Compound & Symmetry & System & Method & Remark & Result \\
\hline
wurtzite GaN with Sr on 8.33% of the cation sites and Hf on 8.33% of the cation sites & - & stress-free, one quasi-random Ga40Sr4Hf4N48 cell, lowest unconstrained path found for polarization reversal in 48 formula units & r2SCAN+rVV10 & not checked against measurements & switching barrier 87.9 meV per formula unit \\
OH-terminated β-Ga₂O₃(010) with 5.8 terminal OH/nm² plus 5.8 bridging OH/nm² & - & reaction O-H* + ZnCl2 → O-ZnCl* + HCl (first ligand exchange), 1.37 nm² surface cell & rev-vdW-DF2//r2SCAN+rVV10 & r2SCAN+rVV10 missed its lab check on barriers; a higher saddle may lie on the way; a lower path may exist; the saddle covers only a later part of the step & activation barrier (from the adsorbed state) 1.26 eV \\
HfC (hafnium carbide) & Fm3̄m, no. 225 & Mo diffusion via vacancies, substitutional on the Hf site, paired with V_Hf & PBEsol on r2SCAN geometries & not checked against measurements & solute-vacancy binding energy (positive if they attract) 0.74 eV \\
gaseous IrCp(vtms)(CO) & - & name: carbonyl(cyclopentadienyl)(vinyltrimethylsilane)iridium & PBE0-D3(BJ)//ωB97X-D3(BJ) & not checked against measurements; the ion is at best metastable & anion vertical detachment energy 1.52 eV \\
(OH + H)/AlN(101̄0) at full coverage (one OH atop each surface Al, one H atop each surface N) & - & band of the bend of NH bonded to three Al (the higher in wavenumber of 2 such; one mode per cell) at the reacting site before the step O-H* + HfCl4 → O-HfCl3* + HCl, cell area 0.9 nm² & HSE06-D3(BJ) & - & harmonic wavenumber 1004 cm-1 \\
aqueous species Cu(C₂H₃O₂)₃(H₂O)₂⁻ & - & square pyramidal, doublet, ligand bound by 3 carboxyl O; ligand, in any protonation state: acetate & B3LYP-D4/C-PCM with no outer waters & - & highest harmonic wavenumber 3812 cm-1 \\
carbon interstitial in the subsurface region of NiAl(100) (Al-terminated) & - & C coverage of 1.5 atoms/nm², most favorable site 2.15 to 4.3 Å beneath the surface & rev-vdW-DF2 & this method missed its lab check on pure metals; the clean slab may be magnetic & absorption energy (C taken from gaseous CH4 minus 2 H2, negative if exothermic) 3.80 eV \\
Al(CH₃)₃F_ads + PtF₅_ads → Al(CH₃)₂F_ads + Pt(CH₃)F₅_ads over Pt(111) & - & - & optB88-vdW//rev-vdW-DF2 & the same calculation in rev-vdW-DF2 missed its lab check; a bond is so stretched that an adsorbate may be little more than its pieces; a lower minimum lies just before the saddle; only an estimate, as no saddle converged & activation barrier from the separately adsorbed reactants 1.13 eV \\
reaction of MoO(CH₃O)₃Cl with CH₃OH to form MoO(CH₃O)₄ and HCl in the gas phase & - & - & r2SCAN-D4//ωB97X-D3(BJ) & the same calculation in ωB97M-V missed its lab check on activation energies; the saddle lies below the separated products & activation enthalpy at 298 K (from separated reactants, singlet path) -9.4 kJ/mol \\
amorphous In2O3 & - & O atom (bonded to 4 In; 3.59 Å from the defect) at an O vacancy with one H 3.3 Å away (charge -1; as H on metal; the missing O was bonded to 3 In; the metals nearest to the vacant site are In at 1.4 Å, In at 1.9 Å, In at 2.3 Å, In at 3.1 Å and In at 3.8 Å) & r²SCAN & such values missed their lab check; a learned potential made the glass; metals trap two of the electrons, and in HSE06 such forms are almost never as stable as charge +1 & quadrupole coupling C_Q of ¹⁷O 2.49 MHz; field-gradient asymmetry η 0.09 \\
cubic BAs & F-43m & interstitial H, charge +1, Cs symmetry, local vibrational mode: the 2nd highest of 3 & r²SCAN & less sure, as it changed much with one k-point & share of the mode's kinetic energy (on the defect's H) 0.64; share of the mode's kinetic energy (on a B 1.26 Å from the defect's H) 0.30; share of the mode's kinetic energy (on an As 1.60 Å from the defect's H) 0.03; angle of the motion from a ⟨111⟩ direction (for the defect's H) 9 degrees \\
single Fe atom adsorbed at the B step edge (triangular microfacet) of Ru(0001) & - & - & r2SCAN+rVV10 & the program warned about an electronic state; the slab's magnetism may be an artefact & energy at the step's foot relative to the terrace -0.650 eV \\